First-principles data

According to r2SCAN on HSE06 geometries, Mg_B-Si_B in cubic boron nitride (BN) (#216) (charge +1, spin 1/2, about Cs symmetry, nucleus: B with 4 N at 1.53 to 1.56 Å, 1.53 Å from the atom with the most spin, mean of 2 alike) (remark: in a test radical the isotropic part was over 25% off the all-electron value) has an isotropic ¹¹B hyperfine coupling constant of -16.7 MHz and an A_dip(¹¹B) (A∥ = A_iso + 2A_dip) of 1.12 MHz.